Simulation summary

At the DFT-r2SCAN level, Ca2US4 (Pbam, No. 55) shows a mean electron mass of 3.10 m_e.